Simulation summary

[ωB97X-D3(BJ)] gaseous MoH2Cl⁺, quintet, rearranged, cation of: chlorodihydridomolybdenum: shortest Mo-H distance = 2.026 Å, Mo-Cl distance = 2.206 Å